## excess Mo atom in non-crystalline La2Si2O7, net charge 0, mean of the cells
r2SCAN meta-GGA results
remark: a learned potential made the glass
Bader atomic charge of Mo at the migration starting point: 0.72 e
net spin moment at the start of migration: 4 μB
Mo nearest-neighbor distance before migration: 2.05 Å
glass strain energy at the initial minimum of the migration path: 3.29 eV

## monoclinic HfO2(001) hydroxylated to 7.6 bridged OH groups/nm², Mo atom (in MoO2; bonded to 2 O, and to 3 O of the surface) of the adsorbed product of the step O-H* + O-MoO2Cl* → (O)2MoO2* + HCl (earlier: MoO2Cl2 binds at O-H and loses Cl as HCl), surface coverage 0.95 nm⁻²
r2SCAN on r2SCAN+rVV10 geometries results
remark: the product may have lower forms
ground-state Bader charge of Mo: 2.69 e